[AMSET without the carriers' screening of phonons (r2SCAN's bands fitted to HSE06's, with spin-orbit coupling)] cubic BiYRa2O6 (Fm-3m, cubic), temperature: 900, bands: hse06, carriers: electrons, doping: 19: μ_e (AMSET, 900 K) = 5 cm²/(V s), second-best-axis μ_n at 900 K computed with AMSET = 5 cm²/(V s), fraction of electron scattering due to polar phonons in the pure crystal at 900 K = 96 %, polar optical phonon scattering rate of electrons in the pure crystal at 900 K = 663.1 per ps, AMSET-calculated mobility at 900 K for an electron concentration of 10¹⁹ cm⁻³ = 5 cm²/(V s), σ (AMSET, n_e = 10¹⁹ cm⁻³, T = 900 K) = 7 S/cm
[AMSET without the carriers' screening of phonons (r2SCAN's bands fitted to HSE06's, without spin-orbit coupling)] rhombohedral WBi6O12 (R-3, rhombohedral), temperature: 900, bands: hse06, carriers: electrons, doping: 19: μ_e (AMSET, 900 K) = 2 cm²/(V s), second-best-axis μ_n at 900 K computed with AMSET = 2 cm²/(V s), fraction of electron scattering due to polar phonons in the pure crystal at 900 K = 99 %, polar optical phonon scattering rate of electrons in the pure crystal at 900 K = 783.6 per ps, AMSET-calculated mobility at 900 K for an electron concentration of 10¹⁹ cm⁻³ = 2 cm²/(V s), σ (AMSET, n_e = 10¹⁹ cm⁻³, T = 900 K) = 2 S/cm